{"compound": "polar orthorhombic hafnium dioxide", "space_group": "Pca2₁, #29", "system": "Si-vacancy pair (SiHf–VHf)", "method": "r2SCAN", "remark": "the host may rearrange around Si_Hf–v_Hf(0)", "metastable acceptor level (-/0) above Ev [eV]": 0.88}